Simulation summary

Co7Ge3 [No. 12] by r2SCAN → compression modulus 191 GPa
ZrPdSb [No. 62] by r2SCAN → compression modulus 139 GPa
MgNiGe2O6 [No. 15] by r2SCAN+U → compression modulus 139 GPa
Ca2ZnGa3 [No. 8] by r2SCAN → compression modulus 56 GPa
NaCeMo2O8 [No. 82] by r2SCAN+U → compression modulus 73 GPa
α-BaCu2Se2 by r2SCAN+rVV10 → compression modulus 67 GPa
Na2Bi4O7 [C2/c] by r2SCAN → compression modulus 18 GPa
Ni7Zn6Ge2 [No. 227] by r2SCAN → compression modulus 159 GPa
Zn3MnS4 [No. 121] by r2SCAN → compression modulus 74 GPa
NaYMo2O8 [I-4] by r2SCAN+rVV10 → compression modulus 90 GPa
LaIr2Ge2 [No. 129] by r2SCAN → compression modulus 162 GPa
BaLaSb [No. 139] by r2SCAN → compression modulus 33 GPa
Ba3Gd2O5(O2) [No. 12] by r2SCAN → compression modulus 76 GPa
TaNiGe [No. 62] by r2SCAN → compression modulus 218 GPa
Mn2GaGe [No. 107] by r2SCAN → compression modulus 64 GPa
Ba3Sn4Bi [Cmc21] by r2SCAN+rVV10 → compression modulus 33 GPa
Fe6SiB2 [P-62m] by r2SCAN → compression modulus 215 GPa
Hf2GaN [P63/mmc] by r2SCAN → compression modulus 172 GPa
Ca6Zn2In [P-62m] by r2SCAN+rVV10 → compression modulus 29 GPa
Cu2HgSnTe2Se2 [No. 5] by r2SCAN+rVV10 → compression modulus 57 GPa
Fe(SeO3)F [No. 14] by r2SCAN+U → compression modulus 71 GPa
Sc3Al5O12 [No. 148] by r2SCAN → compression modulus 223 GPa
Ca3Cu2(AsO4)4 [No. 1] by r2SCAN+U → compression modulus 39 GPa
Rb17Fe5O16 [No. 8] by r2SCAN+U → compression modulus 42 GPa
PdAu3 [No. 139] by r2SCAN → compression modulus 161 GPa
LaPtIn4 [Cmcm] by r2SCAN → compression modulus 77 GPa
Zr2PtSi2 [No. 71] by r2SCAN+rVV10 → compression modulus 179 GPa
Ca4Ir6O19 [No. 197] by r2SCAN → compression modulus 92 GPa
YRuO3 [Pnma] by r2SCAN → compression modulus 205 GPa
scheelite-type NaTcO4 by r2SCAN → compression modulus 32 GPa
MgCoF6 [R-3] by r2SCAN → compression modulus 24 GPa
Sr2Zn5Si3 [No. 99] by r2SCAN → compression modulus 70 GPa